DFT results

With r²SCAN, we obtain for yttrium interstitial in amorphous W50Si20N30 (relaxed from the largest voids, mean over sites) (remark: a learned potential made the glass) a Bader partial charge of yttrium at rest, not at the saddle point of 1.77 e, a VB(Y), relaxed site of 13.1 Å3, a local moment on the Y atom at its resting site of 0 μ_B and a nearest-neighbor distance of Y in the relaxed structure of 2.32 angstrom.
Calculations on an Y-for-vanadium substitution in V2N in P-31m with r²SCAN yield a partial charge on yttrium from Bader analysis of 1.40 e, a μ(Y) of 0 μ_B, an Ω_rel of 11.6 Å3, a minimum Y-N distance of 2.17 angstrom and a minimum Y-V distance of 2.80 angstrom.
Calculations on Y on Sc's site in ScAl in Pm-3m with r²SCAN yield a partial charge on yttrium from Bader analysis of 1.24 e, a μ(Y) of 0 μ_B, an Ω_rel of 8.5 Å3, a minimum Y-Al distance of 3.01 angstrom and a minimum Y-Sc distance of 3.37 angstrom.
Calculations on an Y-for-Al substitution in TiAl3 in I4/mmm (the lowest of the inequivalent sites) with r²SCAN yield a partial charge on yttrium from Bader analysis of 1.08 e, a μ(Y) of 0 μ_B, an Ω_rel of 15.6 Å3, a minimum Y-Ti distance of 2.87 angstrom and a minimum Y-Al distance of 2.95 angstrom.
Calculations on Si on Y's site next to a vacancy of O in cubic Y2O3 in Ia-3 (charge -1, on the Y site with 6 O at 2.25 to 2.33 Å) with r²SCAN yield a Bader charge of one Y atom 3.6 Å from the defect center of 2.13 e, a Bader charge of one O atom 3.6 Å from the defect center (lower value of the 2 types at that distance) of -1.48 e, a partial charge q from Bader analysis of one O atom 3.6 Å away from the defect center, the higher in signed value of 2 types there of -1.42 e, a Bader charge of one Y atom 3.7 Å from the defect center of 2.15 e, a Bader charge of one O atom 3.7 Å from the defect center of -1.48 e and a Bader charge of one Y atom 4.1 Å from the defect center of 2.20 e.